At the DFT (PBEsol) level, Ge₄Sn₂S₄TeSe (space group Cm) ((001)-plane biaxial strain: -0.5%) shows a longest Ge bond length in the first coordination shell of 2.920 Å and an ε⊥ (normal to the (001) plane) of 0.177 %.
At the r2SCAN+rVV10 level, Sn₃Ge₃Se₂Te₄ (space group Cm) (at p = 1.5 GPa) shows a longest Ge bond length in the first coordination shell of 3.071 Å and a (V − V0)/V0 of -3.798 %.
At the r2SCAN meta-GGA level, SnGe (space group C2/m) (at p = 6 GPa) shows a longest Ge bond length in the first coordination shell of 2.582 Å and a (V − V0)/V0 of -8.590 %.
According to r2SCAN+D3(BJ), germanium ditelluride (GeTe₂) (space group P2₁/c) (at p = 6 GPa) has a longest Ge bond length in the first coordination shell of 2.608 Å and a (V − V0)/V0 of -19.44 %.
According to r2SCAN meta-GGA, Ti₂GaGe₃ (space group Amm2) ((001)-plane biaxial strain: +2.4%) has a longest Ge bond length in the first coordination shell of 3.216 Å and an ε⊥ (normal to the (001) plane) of -1.410 %.
At the r2SCAN+rVV10 level, SnGe₃SeTe₃ (space group Pm) ((001)-plane biaxial strain: -1.5%) (remark: doubtful: two programs disagree under rVV10) shows a longest Ge bond length in the first coordination shell of 2.804 Å.
At the r2SCAN meta-GGA level, Sc2SiGeO7 (space group Cm) (-0.75% biaxial strain in the (001) plane) shows a longest Ge bond length in the first coordination shell of 1.745 Å and an ε⊥ (normal to the (001) plane) of 0.754 %.
At the DFT (PBEsol) level, Sn₂Ge₂S₃Se (space group Cm) ((001)-plane biaxial strain: +1%) (remark: doubtful) shows a longest Ge bond length in the first coordination shell of 3.171 Å.
According to r2SCAN meta-GGA, SiGe (space group Imm2) (-1.6% biaxial strain in the (001) plane) has a longest Ge bond length in the first coordination shell of 2.465 Å and an ε⊥ (normal to the (001) plane) of 1.101 %.
At the r2SCAN meta-GGA level, HfZrTi₂Ta₄Ge₄ (space group Amm2) shows a longest Ge bond length in the first coordination shell of 2.793 Å.
At the r2SCAN meta-GGA level, V₅Ge (space group Cmmm) shows a longest Ge bond length in the first coordination shell of 3.141 Å.
At the HSE06 hybrid DFT level, Ba4SiGeO8 (space group Pmn21) (at 8 GPa) shows a longest Ge bond length in the first coordination shell of 1.749 Å and a (V − V0)/V0 of -8.768 %.
According to r2SCAN meta-GGA, K₄SiGeP₄ (space group I222) has a longest Ge bond length in the first coordination shell of 2.347 Å.
According to r2SCAN meta-GGA, TiSi2-type titanium digermanide has a longest Ge bond length in the first coordination shell of 2.913 Å.
According to r2SCAN meta-GGA, PbGe₃Si (space group Imm2) (uniaxial strain ∥ [010]: -3%) has a longest Ge bond length in the first coordination shell of 2.674 Å and an average transverse strain of 0.777 %.
According to r2SCAN meta-GGA, platinum digermanide (PtGe₂) (space group Pnnm) ((001)-plane biaxial strain: +2%) has a longest Ge bond length in the first coordination shell of 2.577 Å and an ε⊥ (normal to the (001) plane) of -2.141 %.